Calculated properties

YHfRu2 (space group Fm-3m) was studied in r2SCAN, where its unscreened free-electron (Drude) plasma energy equals 6.07 eV, its lowest-energy plasmon equals 11.71 eV, its solar absorptivity of the opaque material equals 45 %, its T<sub>lum</sub> (film thickness 10 nm) equals 30 % and its average imaginary part of the interband relative permittivity (800–2500 nm) equals 14.